First-principles data

LDA predicts that tantalum on the hafnium site (Ta_Hf) in MnHfF6 (space group Fm-3m) (1 in every 4 substituted) (remark: doubtful) has a total magnetization of the cell of 19 Bohr magnetons and a largest single-site spin moment (m_max) of 4.449 Bohr magnetons.

r2SCAN predicts that lutetium on the barium site (Lu_Ba) in Ba2LaRuO6 (space group P-1) (x_Lu = 25%) (remark: not the ground state) has a total magnetization of the cell of 5 Bohr magnetons.

v2-sregTM predicts that neutral antisite manganese on the vanadium sublattice (Mn_V) in K2BaMnV2O8 (space group P-3m1) (28 atoms/cell) has a total magnetization of the cell of 12.01 Bohr magnetons and a largest single-site spin moment (m_max) of 4.421 Bohr magnetons.

r2SCAN gives a neutral silicon vacancy defect (Vac_Si) (next to 3 Ge and 1 Si) in ordered Ge0.375Si0.625 (space group I-42m) (64 atoms/cell) (remark: doubtful: the moment doesn't fit the electron count, so bands are partly filled on this k-mesh) a total magnetization of the cell of 0.751 Bohr magnetons and a largest single-site spin moment (m_max) of 0.155 Bohr magnetons.